rock-salt SnTe (Fm-3m), Ru substituting for Sn, 1 in 16 by r2SCAN meta-GGA => lattice constant a 6.324 Å, average of the 6 shortest interatomic distances from the doping site 2.786 Å, ΔV/V (per-atom volumes) -2.196 %
WAlLaO6 (#149) by DFT (PBEsol) => lattice constant a 5.058 Å, unit cell dimension c 5.151 Å
YPd3Ga4 (P4/mmm), Si substituting for Ga, 1 in 16 by r2SCAN meta-GGA => lattice constant a 4.078 Å, unit cell dimension c 8.648 Å, average of the 4 shortest interatomic distances from the doping site 2.439 Å, ΔV/V (per-atom volumes) -0.471 %
GeBi3O7 (#20) by r2SCAN meta-GGA => lattice constant a 7.678 Å, unit-cell parameter b 10.51 Å, unit cell dimension c 7.480 Å, ρ 8.931 g/cm³, mean nearest-neighbour distance 2.079 Å, average bond length from Ge to its 6 closest atoms 1.936 Å
Ga3Cu11 (#6) by r2SCAN meta-GGA => lattice constant a 4.449 Å, unit-cell parameter b 4.200 Å, unit cell dimension c 9.269 Å
La2PdSi3 (P6/mmm), Pb substituting for Si, 1 in 12 by r2SCAN meta-GGA => lattice constant a 8.432 Å, unit cell dimension c 4.418 Å, average of the 3 shortest interatomic distances from the doping site 2.620 Å, ΔV/V (per-atom volumes) 2.854 %
AlBN2 (#156), Ge_{B}, 1 out of 9 by r2SCAN meta-GGA => lattice constant a 2.906 Å, unit cell dimension c 4.672 Å, average distance from the dopant atom to the nearest neighboring atom 1.843 Å, ΔV/V (per-atom volumes) 3.990 %
AlSc5N6 (#47) by r2SCAN meta-GGA => lattice constant a 3.126 Å, unit-cell parameter b 4.463 Å, unit cell dimension c 9.374 Å